Calculated properties

FeZn$_{13}$ in C2/m, #12 was studied in r²SCAN, where its formation energy equals -0.01 eV/atom.
PtCuZn2 in I4/mmm was studied in r²SCAN, where its formation energy equals -0.40 eV/atom.